Relaxed structures from a DFT study of Ni(CH3N(CH3)CH2C(CH3)O)(dmap) adsorbed on Al-terminated Ni2Al3(10-11)

They can include metastable forms and reference structures, such as a clean host or a free molecule. Learned potentials proposed many of the starting structures, and made any amorphous part.

A slab (Al96C10H23N2Ni49O2), relaxed in rev-vdW-DF2 with the first 80 atoms held:
182
Lattice="14.4624 0 0 -5.5086 13.3723 0 0 0 27.5" pbc="T T F"
Al 3.022 0.398 6
Al 11.372 2.069 6
Al 5.26 3.741 6
Al -0.852 5.412 6
Al 7.498 7.084 6
Al 1.386 8.755 6
Al 9.737 10.427 6
Al 3.625 12.099 6
Al 5.679 1.039 6.108
Al 8.526 1.554 6.054
Al -0.432 2.711 6.108
Al 2.414 3.226 6.054
Al 7.918 4.382 6.108
Al 10.764 4.897 6.054
Al 1.806 6.054 6.108
Al 4.652 6.569 6.054
Al 10.156 7.725 6.108
Al -1.46 8.24 6.054
Al 4.044 9.397 6.108
Al 6.891 9.912 6.054
Al -2.068 11.068 6.108
Al 0.779 11.583 6.054
Al 6.283 12.74 6.108
Al -5.333 13.255 6.054
Ni 1.365 1.507 7.418
Ni 9.716 3.178 7.418
Ni 3.604 4.85 7.418
Ni -2.508 6.521 7.418
Ni 5.842 8.193 7.418
Ni -0.27 9.864 7.418
Ni 8.081 11.536 7.418
Ni 1.969 13.207 7.418
Ni 10.133 0.478 7.528
Ni 4.022 2.149 7.528
Ni 12.372 3.821 7.528
Ni 6.26 5.492 7.528
Ni 0.148 7.164 7.528
Ni 8.498 8.835 7.528
Ni 2.386 10.507 7.528
Ni -3.725 12.178 7.528
Al 5.819 0.945 8.839
Al -0.292 2.617 8.839
Al 8.058 4.288 8.839
Al 1.946 5.96 8.839
Al 10.296 7.631 8.839
Al 4.184 9.303 8.839
Al -1.928 10.974 8.839
Al 6.423 12.646 8.839
Al 2.973 0.43 8.892
Al 8.477 1.587 8.946
Al 11.324 2.102 8.892
Al 2.365 3.258 8.946
Al 5.212 3.773 8.892
Al 10.716 4.929 8.946
Al -0.9 5.445 8.892
Al 4.604 6.601 8.946
Al 7.45 7.116 8.892
Al -1.508 8.273 8.946
Al 1.338 8.788 8.892
Al 6.843 9.944 8.946
Al 9.689 10.459 8.892
Al 0.73 11.616 8.946
Al 3.577 12.131 8.892
Al -5.381 13.287 8.946
Ni 10.275 0.383 10.257
Ni 4.163 2.054 10.257
Ni 12.514 3.726 10.257
Ni 6.402 5.397 10.257
Ni 0.29 7.069 10.257
Ni 8.64 8.74 10.257
Ni 2.529 10.412 10.257
Ni -3.583 12.083 10.257
Ni 12.932 1.025 10.366
Ni 6.82 2.696 10.366
Ni 0.708 4.368 10.366
Ni 9.058 6.04 10.366
Ni 2.946 7.711 10.366
Ni -3.166 9.383 10.366
Ni 5.185 11.054 10.366
Ni -0.927 12.726 10.366
Al 8.603 1.499 11.636
Al 2.503 3.193 11.635
Al 4.734 6.512 11.644
Al 6.97 9.857 11.622
Al -5.257 13.188 11.637
Al 2.927 0.474 11.722
Al 5.787 0.97 11.73
Al -0.339 2.654 11.723
Al 8.029 4.291 11.713
Al 10.854 4.833 11.658
Al 10.282 7.655 11.709
Al -1.391 8.195 11.688
Al 1.266 8.819 11.724
Al -1.973 10.993 11.746
Al 0.864 11.519 11.689
Al 6.418 12.649 11.699
Al 11.285 2.119 11.778
Al 5.189 3.792 11.776
Al -0.938 5.493 11.762
Al 1.901 5.999 11.761
Al 7.42 7.137 11.763
Al 4.123 9.337 11.764
Al 9.646 10.475 11.823
Al 3.546 12.162 11.77
Ni 9.204 5.926 13.124
Ni 13.109 0.915 13.185
Ni 1.29 1.573 13.182
Ni 7.031 2.545 13.231
Ni 0.883 4.279 13.208
Ni 3.129 7.581 13.239
Ni 5.792 8.221 13.215
Ni 5.373 10.932 13.176
Ni -0.796 12.628 13.163
Ni 9.639 3.225 13.286
Ni 3.567 4.882 13.27
Ni -2.591 6.58 13.254
Ni -3.015 9.3 13.295
Ni -0.373 9.914 13.255
Ni 7.994 11.6 13.302
Ni 1.892 13.25 13.272
Al 3.017 0.4 14.387
Al 8.942 1.252 14.378
Al 2.657 3.041 14.413
Al 4.94 6.394 14.443
Al 10.092 7.736 14.447
Al 1.574 8.982 14.358
Al 7.178 9.706 14.359
Al 6.102 12.852 14.408
Al -5.044 13.098 14.381
Al 5.623 1.049 14.497
Al 11.483 2.186 14.485
Al -0.375 2.676 14.514
Al 5.293 3.689 14.488
Al 7.868 4.422 14.474
Al 10.885 4.828 14.489
Al -0.953 5.264 14.455
Al 7.53 7.057 14.485
Al -1.184 8.022 14.546
Al 3.533 11.884 14.462
Al 1.915 6.002 14.59
Al 4.197 9.329 14.607
Al -2.028 11.076 14.632
Al 0.859 11.556 14.565
Al 9.746 10.453 14.681
O -0.463 6.6 15.696
Ni -0.089 9.697 15.83
C 0.881 6.366 16.343
O -1.832 10.8 16.412
H 0.363 4.271 16.717
H 2.262 8.055 16.68
N 9.775 10.539 17.026
H 8.072 11.805 17.011
H -4.027 12.53 16.953
H 7.713 10.054 17.055
C 1.404 7.566 17.175
H -3.309 8.947 17.233
H 3.718 0.073 17.263
C 0.708 5.164 17.265
H 9.432 8.476 17.289
C 8.385 10.839 17.434
N 0.46 8.668 17.511
C 10.162 9.235 17.604
C -2.323 11.36 17.613
C -3.83 11.633 17.565
H 1.674 4.908 17.728
H 2.044 10.063 17.707
H -1.232 7.418 17.755
H -0.503 12.471 18.003
C -1.589 12.645 17.994
H -0.022 5.359 18.072
H 1.793 7.154 18.132
C -0.645 8.136 18.338
C 1.213 9.668 18.307
H -2.144 10.621 18.418
H 8.307 10.877 18.536
H 0.545 10.494 18.583
H -4.152 11.853 18.603
H -1.289 8.962 18.662
H 10.174 9.287 18.71
H -1.897 12.997 18.992
H -0.238 7.632 19.237
H 1.613 9.204 19.23

A slab (Al96C10H23N2Ni49O2), relaxed in rev-vdW-DF2 with the first 80 atoms held:
182
Lattice="14.4624 0 0 -5.5086 13.3723 0 0 0 27.5" pbc="T T F"
Al 3.022 0.398 6
Al 11.372 2.069 6
Al 5.26 3.741 6
Al -0.852 5.412 6
Al 7.498 7.084 6
Al 1.386 8.755 6
Al 9.737 10.427 6
Al 3.625 12.099 6
Al 5.679 1.039 6.108
Al 8.526 1.554 6.054
Al -0.432 2.711 6.108
Al 2.414 3.226 6.054
Al 7.918 4.382 6.108
Al 10.764 4.897 6.054
Al 1.806 6.054 6.108
Al 4.652 6.569 6.054
Al 10.156 7.725 6.108
Al -1.46 8.24 6.054
Al 4.044 9.397 6.108
Al 6.891 9.912 6.054
Al -2.068 11.068 6.108
Al 0.779 11.583 6.054
Al 6.283 12.74 6.108
Al -5.333 13.255 6.054
Ni 1.365 1.507 7.418
Ni 9.716 3.178 7.418
Ni 3.604 4.85 7.418
Ni -2.508 6.521 7.418
Ni 5.842 8.193 7.418
Ni -0.27 9.864 7.418
Ni 8.081 11.536 7.418
Ni 1.969 13.207 7.418
Ni 10.133 0.478 7.528
Ni 4.022 2.149 7.528
Ni 12.372 3.821 7.528
Ni 6.26 5.492 7.528
Ni 0.148 7.164 7.528
Ni 8.498 8.835 7.528
Ni 2.386 10.507 7.528
Ni -3.725 12.178 7.528
Al 5.819 0.945 8.839
Al -0.292 2.617 8.839
Al 8.058 4.288 8.839
Al 1.946 5.96 8.839
Al 10.296 7.631 8.839
Al 4.184 9.303 8.839
Al -1.928 10.974 8.839
Al 6.423 12.646 8.839
Al 2.973 0.43 8.892
Al 8.477 1.587 8.946
Al 11.324 2.102 8.892
Al 2.365 3.258 8.946
Al 5.212 3.773 8.892
Al 10.716 4.929 8.946
Al -0.9 5.445 8.892
Al 4.604 6.601 8.946
Al 7.45 7.116 8.892
Al -1.508 8.273 8.946
Al 1.338 8.788 8.892
Al 6.843 9.944 8.946
Al 9.689 10.459 8.892
Al 0.73 11.616 8.946
Al 3.577 12.131 8.892
Al -5.381 13.287 8.946
Ni 10.275 0.383 10.257
Ni 4.163 2.054 10.257
Ni 12.514 3.726 10.257
Ni 6.402 5.397 10.257
Ni 0.29 7.069 10.257
Ni 8.64 8.74 10.257
Ni 2.529 10.412 10.257
Ni -3.583 12.083 10.257
Ni 12.932 1.025 10.366
Ni 6.82 2.696 10.366
Ni 0.708 4.368 10.366
Ni 9.058 6.04 10.366
Ni 2.946 7.711 10.366
Ni -3.166 9.383 10.366
Ni 5.185 11.054 10.366
Ni -0.927 12.726 10.366
Al 10.861 4.847 11.64
Al -1.382 8.2 11.613
Al 0.849 11.537 11.641
Al -5.27 13.198 11.631
Al 2.92 0.459 11.743
Al 8.596 1.496 11.66
Al -0.334 2.634 11.717
Al 2.496 3.165 11.675
Al 5.151 3.833 11.7
Al 8.047 4.301 11.708
Al 1.924 5.978 11.716
Al 4.74 6.523 11.691
Al 4.16 9.311 11.717
Al 6.975 9.832 11.677
Al 6.389 12.673 11.709
Al 5.745 0.988 11.795
Al 11.28 2.126 11.773
Al -0.931 5.476 11.756
Al 7.393 7.124 11.758
Al 10.248 7.683 11.76
Al 1.298 8.816 11.773
Al 9.645 10.488 11.764
Al -1.97 11.005 11.754
Al 3.536 12.149 11.761
Ni 0.842 4.261 13.148
Ni 13.121 0.897 13.212
Ni 9.268 5.934 13.175
Ni -2.566 6.564 13.218
Ni 3.104 7.593 13.204
Ni -2.964 9.257 13.216
Ni 5.352 10.952 13.156
Ni 7.974 11.59 13.206
Ni 1.915 13.258 13.245
Ni 1.265 1.549 13.266
Ni 7.001 2.604 13.272
Ni 9.624 3.226 13.301
Ni 3.516 4.916 13.306
Ni 5.753 8.216 13.259
Ni -0.348 9.94 13.27
Ni -0.765 12.562 13.278
Al 5.081 3.485 14.316
Al -1.095 8.005 14.307
Al 3.111 0.51 14.407
Al 7.831 4.5 14.447
Al 11.005 4.738 14.423
Al 7.648 7.231 14.406
Al 9.634 10.278 14.431
Al 1.089 11.402 14.397
Al -4.978 12.966 14.384
Al 8.783 1.37 14.47
Al 11.395 2.046 14.482
Al -0.488 2.735 14.489
Al 2.478 3.147 14.521
Al -0.866 5.36 14.473
Al 1.698 6.103 14.483
Al 1.442 8.773 14.482
Al 4.042 9.423 14.489
Al 3.674 12.087 14.473
Al 6.257 12.758 14.484
Al 5.747 0.952 14.617
Al 4.776 6.47 14.625
Al 6.994 9.826 14.56
Al -2.164 11.049 14.639
Al 10.319 7.66 14.667
O 7.2 5.834 15.636
Ni 8.535 8.753 15.969
H -1.927 8.361 16.313
C 5.922 6.128 16.356
O 10.549 7.77 16.482
H 5.466 4.008 16.673
H 5.602 8.281 16.674
N -2.05 10.848 16.908
H -0.319 9.601 16.974
H -0.002 11.351 17.05
C -2.768 8.361 17.064
H -4.016 10.123 17.067
H -1.757 12.94 17.137
C 5.592 4.944 17.248
C 6.069 7.426 17.196
H -3.464 12.409 17.168
C -3.017 9.837 17.446
C -0.679 10.551 17.386
C -2.445 12.157 17.49
N 7.435 7.915 17.567
H 8.397 6.034 17.662
H 4.637 5.119 17.769
H -2.122 6.479 17.898
H 6.669 9.863 17.913
H 6.374 4.75 18.004
H 5.494 7.269 18.133
C -2.294 7.511 18.236
C 8.187 6.887 18.315
C 7.255 9.098 18.44
H -3.027 9.945 18.549
H -0.66 10.513 18.491
H 9.141 7.312 18.646
H -2.402 12.104 18.593
H -1.356 7.902 18.66
H 8.239 9.516 18.7
H -3.055 7.497 19.032
H 7.607 6.554 19.198
H 6.73 8.818 19.375

A slab (Al96C10H23N2Ni49O2), relaxed in rev-vdW-DF2 with the first 80 atoms held:
182
Lattice="14.4624 0 0 -5.5086 13.3723 0 0 0 27.5" pbc="T T F"
Al 3.022 0.398 6
Al 11.372 2.069 6
Al 5.26 3.741 6
Al -0.852 5.412 6
Al 7.498 7.084 6
Al 1.386 8.755 6
Al 9.737 10.427 6
Al 3.625 12.099 6
Al 5.679 1.039 6.107
Al 8.526 1.554 6.054
Al -0.432 2.711 6.107
Al 2.414 3.226 6.054
Al 7.918 4.382 6.107
Al 10.764 4.897 6.054
Al 1.806 6.054 6.107
Al 4.652 6.569 6.054
Al 10.156 7.725 6.107
Al -1.46 8.24 6.054
Al 4.044 9.397 6.107
Al 6.891 9.912 6.054
Al -2.068 11.068 6.107
Al 0.779 11.583 6.054
Al 6.283 12.74 6.107
Al -5.333 13.255 6.054
Ni 1.365 1.507 7.418
Ni 9.716 3.178 7.418
Ni 3.604 4.85 7.418
Ni -2.508 6.521 7.418
Ni 5.842 8.193 7.418
Ni -0.27 9.864 7.418
Ni 8.081 11.536 7.418
Ni 1.969 13.207 7.418
Ni 10.133 0.478 7.528
Ni 4.022 2.149 7.528
Ni 12.372 3.821 7.528
Ni 6.26 5.492 7.528
Ni 0.148 7.164 7.528
Ni 8.498 8.835 7.528
Ni 2.386 10.507 7.528
Ni -3.725 12.178 7.528
Al 5.819 0.945 8.839
Al -0.292 2.617 8.839
Al 8.058 4.288 8.839
Al 1.946 5.96 8.839
Al 10.296 7.631 8.839
Al 4.184 9.303 8.839
Al -1.928 10.974 8.839
Al 6.423 12.646 8.839
Al 2.973 0.43 8.892
Al 8.477 1.587 8.946
Al 11.324 2.102 8.892
Al 2.365 3.258 8.946
Al 5.212 3.773 8.892
Al 10.716 4.929 8.946
Al -0.9 5.445 8.892
Al 4.604 6.601 8.946
Al 7.45 7.116 8.892
Al -1.508 8.273 8.946
Al 1.338 8.788 8.892
Al 6.843 9.944 8.946
Al 9.689 10.459 8.892
Al 0.73 11.616 8.946
Al 3.577 12.131 8.892
Al -5.381 13.287 8.946
Ni 10.275 0.383 10.257
Ni 4.163 2.054 10.257
Ni 12.514 3.726 10.257
Ni 6.402 5.397 10.257
Ni 0.29 7.069 10.257
Ni 8.64 8.74 10.257
Ni 2.529 10.412 10.257
Ni -3.583 12.083 10.257
Ni 12.932 1.025 10.366
Ni 6.82 2.696 10.366
Ni 0.708 4.368 10.366
Ni 9.058 6.04 10.366
Ni 2.946 7.711 10.366
Ni -3.166 9.383 10.366
Ni 5.185 11.054 10.366
Ni -0.927 12.726 10.366
Al 8.611 1.513 11.637
Al 2.5 3.183 11.643
Al 4.737 6.519 11.641
Al 6.971 9.851 11.645
Al -5.248 13.203 11.639
Al 5.787 0.97 11.723
Al 8.047 4.288 11.691
Al 10.857 4.824 11.693
Al 10.267 7.652 11.711
Al -1.409 8.167 11.661
Al 1.254 8.825 11.69
Al -1.952 10.984 11.727
Al 0.872 11.534 11.675
Al 6.416 12.652 11.694
Al 2.934 0.459 11.76
Al 11.284 2.118 11.799
Al -0.347 2.662 11.759
Al 5.187 3.799 11.776
Al -0.943 5.491 11.758
Al 1.906 5.999 11.754
Al 7.415 7.135 11.762
Al 4.125 9.342 11.768
Al 9.646 10.488 11.774
Al 3.548 12.167 11.773
Ni 13.114 0.915 13.167
Ni 6.999 2.551 13.199
Ni 0.883 4.288 13.186
Ni 9.208 5.928 13.168
Ni -2.639 6.558 13.249
Ni 3.15 7.58 13.243
Ni 5.797 8.241 13.244
Ni -2.987 9.283 13.218
Ni 5.372 10.953 13.199
Ni -0.78 12.621 13.164
Ni 1.292 1.552 13.252
Ni 9.633 3.266 13.275
Ni 3.556 4.898 13.271
Ni -0.361 9.88 13.337
Ni 7.987 11.602 13.277
Ni 1.899 13.274 13.284
Al 1.576 8.975 14.303
Al 8.927 1.335 14.384
Al 2.632 3.072 14.424
Al 7.798 4.439 14.402
Al -0.99 5.259 14.417
Al 4.985 6.365 14.424
Al 7.144 9.757 14.44
Al 6.128 12.887 14.419
Al -5.087 13.091 14.427
Al 3.037 0.4 14.472
Al 5.629 1.056 14.497
Al 11.496 2.232 14.503
Al 5.259 3.674 14.488
Al 7.555 7.109 14.468
Al 10.132 7.761 14.473
Al -1.206 7.989 14.475
Al 9.744 10.424 14.486
Al -2.132 11.123 14.507
Al 0.899 11.526 14.51
Al 3.56 11.956 14.472
Al -0.354 2.673 14.593
Al 1.885 6.036 14.583
Al 4.159 9.363 14.587
Al 10.79 4.882 14.716
O -0.505 6.646 15.634
Ni 12.597 3.768 16.02
C 0.795 6.361 16.322
O 10.74 4.813 16.538
H 8.936 3.77 16.602
H 1.117 4.196 16.578
H 1.24 8.482 16.66
C 0.689 5.046 17.142
C 1.14 7.536 17.222
C 9.667 4.256 17.3
H 8.4 6.016 17.27
H 10.718 7.132 17.441
N -0.654 4.566 17.584
H 10.784 2.447 17.697
H 2.112 7.363 17.71
H -1.524 6.476 17.766
H 0.114 2.607 17.856
H 1.327 5.18 18.041
C 8.88 5.355 18.026
H 0.382 7.711 18.005
H 9.353 8.073 18.119
C 10.169 3.177 18.249
C -0.432 3.368 18.428
C -1.338 5.598 18.39
C 10.177 7.366 18.368
H 8.059 4.857 18.568
H 9.322 2.636 18.7
H 13.063 2.954 18.742
H 12.159 5.223 18.746
N 9.681 6.134 18.971
H 10.764 3.621 19.06
H 10.869 7.872 19.06
H 0.153 3.633 19.331
H -0.71 5.881 19.258
H 8.061 7.048 20.047
C 8.967 6.419 20.207
H 8.656 5.481 20.689
H 9.631 6.958 20.9

A slab (Al96C10H23N2Ni49O2), relaxed in rev-vdW-DF2 with the first 80 atoms held:
182
Lattice="14.4624 0 0 -5.5086 13.3723 0 0 0 27.5" pbc="T T F"
Al 3.022 0.398 6
Al 11.372 2.069 6
Al 5.26 3.741 6
Al -0.852 5.412 6
Al 7.498 7.084 6
Al 1.386 8.755 6
Al 9.737 10.427 6
Al 3.625 12.099 6
Al 5.679 1.039 6.108
Al 8.526 1.554 6.054
Al -0.432 2.711 6.108
Al 2.414 3.226 6.054
Al 7.918 4.382 6.108
Al 10.764 4.897 6.054
Al 1.806 6.054 6.108
Al 4.652 6.569 6.054
Al 10.156 7.725 6.108
Al -1.46 8.24 6.054
Al 4.044 9.397 6.108
Al 6.891 9.912 6.054
Al -2.068 11.068 6.108
Al 0.779 11.583 6.054
Al 6.283 12.74 6.108
Al -5.333 13.255 6.054
Ni 1.365 1.507 7.418
Ni 9.716 3.178 7.418
Ni 3.604 4.85 7.418
Ni -2.508 6.521 7.418
Ni 5.842 8.193 7.418
Ni -0.27 9.864 7.418
Ni 8.081 11.536 7.418
Ni 1.969 13.207 7.418
Ni 10.133 0.478 7.528
Ni 4.022 2.149 7.528
Ni 12.372 3.821 7.528
Ni 6.26 5.492 7.528
Ni 0.148 7.164 7.528
Ni 8.498 8.835 7.528
Ni 2.386 10.507 7.528
Ni -3.725 12.178 7.528
Al 5.819 0.945 8.839
Al -0.292 2.617 8.839
Al 8.058 4.288 8.839
Al 1.946 5.96 8.839
Al 10.296 7.631 8.839
Al 4.184 9.303 8.839
Al -1.928 10.974 8.839
Al 6.423 12.646 8.839
Al 2.973 0.43 8.892
Al 8.477 1.587 8.946
Al 11.324 2.102 8.892
Al 2.365 3.258 8.946
Al 5.212 3.773 8.892
Al 10.716 4.929 8.946
Al -0.9 5.445 8.892
Al 4.604 6.601 8.946
Al 7.45 7.116 8.892
Al -1.508 8.273 8.946
Al 1.338 8.788 8.892
Al 6.843 9.944 8.946
Al 9.689 10.459 8.892
Al 0.73 11.616 8.946
Al 3.577 12.131 8.892
Al -5.381 13.287 8.946
Ni 10.275 0.383 10.257
Ni 4.163 2.054 10.257
Ni 12.514 3.726 10.257
Ni 6.402 5.397 10.257
Ni 0.29 7.069 10.257
Ni 8.64 8.74 10.257
Ni 2.529 10.412 10.257
Ni -3.583 12.083 10.257
Ni 12.932 1.025 10.366
Ni 6.82 2.696 10.366
Ni 0.708 4.368 10.366
Ni 9.058 6.04 10.366
Ni 2.946 7.711 10.366
Ni -3.166 9.383 10.366
Ni 5.185 11.054 10.366
Ni -0.927 12.726 10.366
Al 2.484 3.161 11.645
Al 4.737 6.505 11.632
Al 6.981 9.862 11.645
Al -5.26 13.199 11.643
Al 5.796 0.953 11.717
Al 8.603 1.486 11.677
Al 11.256 2.163 11.694
Al 8.04 4.311 11.727
Al 10.852 4.88 11.659
Al 1.886 5.988 11.748
Al 10.256 7.658 11.725
Al -1.356 8.19 11.693
Al 4.168 9.312 11.697
Al -1.914 10.975 11.673
Al 0.864 11.509 11.697
Al 2.936 0.443 11.773
Al -0.349 2.643 11.759
Al 5.17 3.791 11.762
Al -0.96 5.469 11.757
Al 7.408 7.145 11.768
Al 1.3 8.819 11.779
Al 9.659 10.491 11.768
Al 3.525 12.155 11.758
Al 6.367 12.688 11.762
Ni 3.125 7.582 13.13
Ni 6.981 2.606 13.157
Ni 0.847 4.245 13.189
Ni 3.538 4.903 13.245
Ni 9.225 5.915 13.221
Ni -2.586 6.635 13.246
Ni -3.015 9.286 13.16
Ni 5.34 10.917 13.175
Ni -0.737 12.623 13.217
Ni 13.13 0.89 13.256
Ni 1.29 1.542 13.27
Ni 9.663 3.253 13.338
Ni 5.753 8.253 13.269
Ni -0.37 9.943 13.281
Ni 8.003 11.564 13.251
Ni 1.844 13.206 13.347
Al 11.255 1.839 14.315
Al -2.228 11.177 14.348
Al 2.638 3.094 14.426
Al -0.756 5.619 14.414
Al 4.895 6.416 14.423
Al 3.885 9.438 14.442
Al 3.672 12.13 14.426
Al -5.015 13.013 14.42
Al 3.063 0.445 14.477
Al 5.621 1.124 14.46
Al 8.639 1.431 14.494
Al 5.274 3.751 14.479
Al 7.849 4.426 14.509
Al 11.098 4.762 14.469
Al 7.519 7.096 14.475
Al 10.146 7.718 14.513
Al 1.318 8.619 14.454
Al 7.093 9.756 14.452
Al 9.704 10.333 14.478
Al -0.388 2.662 14.599
Al 1.881 6.021 14.57
Al 6.303 12.658 14.569
Al -1.4 8.248 14.684
Al 0.934 11.371 14.686
O -1.859 4.651 15.636
Ni 0.317 7.013 15.986
C -1.099 3.572 16.338
H -1.599 10.5 16.406
O -1.318 8.449 16.506
H 1.018 4.114 16.618
H 11.577 2.347 16.687
N 0.73 11.396 16.948
H -1.129 12.444 17.038
H 5.831 0.094 17.11
H 0.889 9.303 17.098
C -1.233 9.72 17.129
C 12.407 2.816 17.247
C 0.061 4.195 17.164
H 2.741 10.764 17.197
H 2.509 12.536 17.155
C -0.112 12.512 17.443
C 0.221 10.093 17.489
C 2.089 11.587 17.518
N -0.018 5.634 17.567
H -2.123 5.801 17.686
H 12.939 1.996 17.756
H 2.078 5.677 17.888
H 11.947 3.465 18.013
H -3.19 9.487 18.006
H 0.166 3.581 18.083
C -1.248 5.915 18.334
C -2.175 9.766 18.325
C 1.152 5.91 18.431
H -0.146 12.5 18.548
H 0.341 10.127 18.591
H 2.031 11.612 18.622
H -1.215 6.951 18.69
H 1.161 6.975 18.707
H -2.209 10.775 18.765
H -1.846 9.062 19.106
H -1.326 5.232 19.203
H 1.109 5.302 19.357
